First-principles data

When RhY3Te4 (space group Amm2, orthorhombic) is calculated with r2SCAN+rVV10, the shear modulus is 26 GPa and the Young's modulus is 66 GPa.

When Be2NaRb3F8 (space group P-3m1, trigonal) is calculated with r²SCAN, the shear modulus is 20 GPa and the Young's modulus is 51 GPa.